Calculated properties

gaseous Ta(NEt2)2, name: bis(diethylamido)tantalum / G0W0@ωB97X-D3(BJ)//ωB97X-D3(BJ) (remark: not checked against measurements) / binding energy of the occupied level numbered 13 from the HOMO, degenerate sets counted once: 14.3 eV / binding energy of the occupied level numbered 14 from the HOMO, degenerate sets counted once: 14.5 eV / binding energy of the occupied level numbered 15 from the HOMO, degenerate sets counted once: 15.6 eV / binding energy of the occupied level numbered 16 from the HOMO, degenerate sets counted once: 16.0 eV / binding energy of the occupied level numbered 17 from the HOMO, degenerate sets counted once: 16.4 eV / binding energy of the occupied level numbered 18 from the HOMO, degenerate sets counted once: 18.8 eV
cubic CaF2, vacant calcium site, overall spin moment 1 μB when the defect charge is -1, 0 μB when it is -2 / r²SCAN (remark: such energies were too low in their lab check) / E_em^vert (e⁻ capture, initial q = -1): 3.97 eV / vertical photoionisation energy for hole release from charge state -1: 4.06 eV
ScI3* decomposition to ScI2* + I* over Al/Sc-terminated Al3Sc(111) with 10.3 atoms/nm² of predeposited scandium, slab area 1.16 × 10⁻¹⁴ cm² per cell / harmonic transition-state theory on r2SCAN+rVV10//rev-vdW-DF2 (remark: the same calculation in rev-vdW-DF2 missed its lab check on clean surfaces' barriers; an adsorbed state may be short-lived; it may split as it lands; the saddle has no imaginary mode on a rigid slab; may be too fast, as any rise to the separated fragments isn't counted) / log10 of the forward rate coefficient in s⁻¹ at 200 °C: 13.0 / log10 of the forward rate coefficient in s⁻¹ at 300 °C: 13.1 / log10 of the forward rate coefficient in s⁻¹ at 400 °C: 13.1
bond scission of adsorbed Al(C2H5)2F that gives Al(C2H5)F* and C2H5* on the Al-terminated (10-11) surface of Ni2Al3 / harmonic transition-state theory on optB88-vdW//rev-vdW-DF2 (remark: the same calculation in rev-vdW-DF2 missed its lab check on barriers) / log10 of the forward rate coefficient in s⁻¹ at 200 °C: 8.2 / log10 of the forward rate coefficient in s⁻¹ at 300 °C: 8.8 / log10 of the forward rate coefficient in s⁻¹ at 400 °C: 9.3 / log10 of the reverse rate coefficient in s⁻¹ per surface site at 300 °C, for unit coverages of the reacting species: 7.0 / log10 of the probability of reaction per surface impingement from the gas at 300 °C: 0.0